trigonal RbCu3Se2 in P-3m1; HSE; theoretical minimum direct band gap: 2.56 eV; theoretical electronic band gap E_g with SOC included: 2.24 eV
trigonal SrCaMnF6 in P312; r2SCAN+U; theoretical minimum direct band gap: 4.33 eV